Simulation summary

Q: What does HSE06 (partly with r2SCAN force constants) + T-matrix and Boltzmann transport give for an erbium substitutional on zinc (Er_Zn) in indium gallium zinc oxide (ZnInGaO4) (R3m) (ordered model, charge +1, no free-carrier scattering, 1e20 defects/cm³) (remark: the same calculation in r2SCAN missed its lab check on dopants that give free carriers; the real, disordered material conducts heat much less well)?
A: The mean phonon-defect scattering rate from the mass change alone (1.5 THz) is 2.2 ns⁻¹.